| formula | symmetry | method | K0 [GPa] |
|---|---|---|---|
| BaLaAgTe2Se | Cmcm | r²SCAN+rVV10 | 42 |
| BaGeTeO6 | P-6c2 | DFT-r2SCAN | 106 |
| Hf3TiN | Pm-3m | DFT-r2SCAN | 155 |
| Cs2ZnBr4 | Pnma | r²SCAN+rVV10 | 15 |
| ScMgAu4Al2 | R-3m | DFT-r2SCAN | 119 |
| YMg11Cu | C2/m | DFT-r2SCAN | 45 |
| Ti2Mn2CoIrGe2 | P-4m2 | DFT-r2SCAN | 230 |
| Pd3S4 | Fd-3m | DFT-r2SCAN | 114 |
| AuBi | P63/mmc | r²SCAN+rVV10 | 91 |
| Ni3IrGe2 | Pmc21 | DFT-r2SCAN | 211 |
| ordered Hf0.8Zr0.2Fe | P4/mmm | DFT-r2SCAN | 149 |
| Ta3W(PO4)6 | R3 | r²SCAN+U | 64 |